* Pb2GeO4 (space group Fddd, #70): BEEF-vdW computed band gap 2.26 eV
* TiNiSi2 (space group P4/nmm), (101) surface, 9.8 Å film: HSE06 hybrid DFT computed band gap 0.00 eV
* In3Sc2Ca(101) (space group P4/mmm, #123), 13.6-Å-thick slab: r2SCAN meta-GGA computed band gap 0.00 eV
* NiMg2O3(11-20) (space group P-3m1, #164), 8.9-Å-thick slab: HISS computed band gap 3.55 eV
* PtPd2Ge2 (space group Cmc21, #36): HSE06 hybrid DFT computed band gap 0.00 eV
* Pt2B(010) (space group Pnnm, #58), 11.2-Å-thick slab: GGA-PBEsol computed band gap 0.00 eV
* ZnPt2Sc(11-20) (space group P63/mmc, #194), 10.6-Å-thick slab: MS-B86bl computed band gap 0.00 eV
* ZrTeS2 (space group Pm, #6): MN12-SX computed band gap 0.00 eV